First-principles data

r2SCAN meta-GGA gives Sc7Sn3N2 [Cmmm] a DOS at EF of 0.59 per eV per atom. r2SCAN meta-GGA predicts that Pd2RuO6 [P42/mnm] has a DOS at EF of 0.43 per eV per atom.